orthorhombic ordered Ga0.6Al0.4P in Imm2, #44
functional: HSE06 hybrid DFT
lattice constant a: 3.871 Å
lattice constant b: 19.34 Å
lattice constant c: 5.466 Å
density: 3.392 g/cm³
mean distance to the nearest neighbour: 2.367 Å
shortest distance between two atoms: 2.367 Å

cubic manganese aluminum in Pm-3m, #221, manganese-site nickel, site fraction 1/16
functional: r2SCAN meta-GGA
lattice constant a: 3.020 Å
mean distance from the doped site to its 8 nearest neighbours: 2.544 Å
change in volume per atom: -1.103 %

Ga2PAs, (110) film, about 10 Å thick
functional: DFT (PBEsol)
lattice constant a: 6.775 Å
lattice constant b: 9.604 Å
mean distance to the nearest neighbour: 2.367 Å
height between the outermost atoms: 9.656 Å

ε-Ti2N in P42/mnm, Sr substituting for Ti, 1 in 16
functional: r2SCAN meta-GGA
lattice constant a: 5.023 Å
lattice constant c: 3.065 Å
mean distance from the doped site to its 3 nearest neighbours: 2.369 Å
change in volume per atom: 4.933 %

GeS2 in Fdd2, W substituting for Ge (site 2 of 2), 1 in 12
functional: r2SCAN meta-GGA
lattice constant a: 12.01 Å
lattice constant b: 22.79 Å
lattice constant c: 7.101 Å
mean distance from the doped site to its 4 nearest neighbours: 2.285 Å
change in volume per atom: -3.554 %

rhombohedral ordered Cd0.25Zn0.75S in R3m, #160
functional: r2SCAN meta-GGA
lattice constant a: 3.880 Å
lattice constant c: 38.55 Å

monoclinic Fe5Ge3 in C2/c, #15, iron-site cobalt (site 1 of 3), site fraction 1/20
functional: r2SCAN meta-GGA
lattice constant a: 10.76 Å
lattice constant b: 6.908 Å
lattice constant c: 6.448 Å
mean distance from the doped site to its 12 nearest neighbours: 2.624 Å
change in volume per atom: -0.296 %

ilmenite CdSnO3 in R-3, Y substituting for Sn, 1 in 8
functional: DFT (PBEsol)
lattice constant a: 5.521 Å
lattice constant c: 14.88 Å
mean distance from the doped site to its 6 nearest neighbours: 2.249 Å
change in volume per atom: 0.923 %

monoclinic H2Cu3O2F4 in P2_1/c, #14, oxygen-site sulfur, site fraction 1/8
functional: r2SCAN meta-GGA
remark: not the ground state
lattice constant a: 5.577 Å
lattice constant b: 4.825 Å
lattice constant c: 9.976 Å
mean distance from the doped site to its nearest neighbour: 1.386 Å
change in volume per atom: 3.023 %

orthorhombic V5Ru6Si in Cmmm, #65
functional: r2SCAN meta-GGA
lattice constant a: 4.177 Å
lattice constant b: 12.73 Å
lattice constant c: 5.923 Å
density: 9.373 g/cm³
mean distance to the nearest neighbour: 2.532 Å
shortest distance between two atoms: 2.506 Å

tetragonal ordered MgSe0.5Te0.5 in I-42d, #122
functional: HSE06 hybrid DFT
lattice constant a: 6.205 Å
lattice constant c: 12.35 Å
density: 3.564 g/cm³
mean distance to the nearest neighbour: 2.638 Å
mean distance from Se to its 4 nearest neighbours: 2.589 Å

TiTaCo3Cu in R3m
functional: DFT (PBEsol)
lattice constant a: 4.739 Å
lattice constant c: 11.31 Å

trigonal Cd3Se2Te in P31m, #157, cadmium-site aluminum (next to 4 Se), site fraction 1/18
functional: r2SCAN meta-GGA
lattice constant a: 7.693 Å
lattice constant c: 7.223 Å
mean distance from the doped site to its 4 nearest neighbours: 2.456 Å
change in volume per atom: -0.315 %

cubic HfMnIr2 in Fm-3m, #225, iridium-site rhodium, site fraction 1/16
functional: r2SCAN meta-GGA
lattice constant a: 6.331 Å
mean distance from the doped site to its 8 nearest neighbours: 2.737 Å
change in volume per atom: -0.070 %

SrMg5P4 in P-3m1
functional: r2SCAN meta-GGA
lattice constant a: 4.222 Å
lattice constant c: 13.80 Å

tetragonal Zr3Pd2In in P4/mmm, #123
functional: r2SCAN meta-GGA
lattice constant a: 3.191 Å
lattice constant c: 11.60 Å
density: 8.452 g/cm³
mean distance to the nearest neighbour: 2.923 Å
shortest distance between two atoms: 2.828 Å

Ga7N3As4 in R3, S substituting for N, 1 in 6
functional: r2SCAN meta-GGA
lattice constant a: 9.752 Å
lattice constant c: 9.095 Å
mean distance from the doped site to its 4 nearest neighbours: 2.418 Å
change in volume per atom: 5.182 %

SnGeSeTe in P3m1, P substituting for Se (site 2 of 3), 1 in 9
functional: r2SCAN meta-GGA
lattice constant a: 4.213 Å
lattice constant c: 21.63 Å
mean distance from the doped site to its 6 nearest neighbours: 2.732 Å
change in volume per atom: -1.316 %

CaLaAgSe3 in P21/m, As substituting for Se (next to 1 Ag), 1 in 12
functional: r2SCAN meta-GGA
lattice constant a: 8.593 Å
lattice constant b: 4.171 Å
lattice constant c: 9.308 Å
mean distance from the doped site to its nearest neighbour: 2.578 Å
change in volume per atom: 0.604 %

β-zinc molybdenum oxide, oxygen-site arsenic (2-fold site), site fraction 1/16
functional: HSE06 hybrid DFT
lattice constant a: 4.856 Å
lattice constant b: 6.362 Å
lattice constant c: 4.985 Å
mean distance from the doped site to its nearest neighbour: 1.866 Å
change in volume per atom: 15.78 %

tetragonal HfRuGa5 in P4/mmm, #123
functional: r2SCAN meta-GGA
lattice constant a: 4.179 Å
lattice constant c: 6.681 Å

zinc-blende cadmium(II) selenide in F-43m, #216, cadmium-site calcium, site fraction 1/16
functional: HSE06 hybrid DFT
lattice constant a: 6.171 Å
mean distance from the doped site to its 4 nearest neighbours: 2.814 Å
change in volume per atom: 1.315 %

rhombohedral In2CrAlO6 in R3, #146
functional: DFT (PBEsol)
lattice constant a: 5.202 Å
lattice constant c: 13.49 Å
density: 6.373 g/cm³
mean distance to the nearest neighbour: 1.966 Å
mean distance from In to its 6 nearest neighbours: 2.197 Å

La3Pt7Ag2 in C2/m
functional: r2SCAN meta-GGA
lattice constant a: 9.569 Å
lattice constant b: 5.525 Å
lattice constant c: 9.506 Å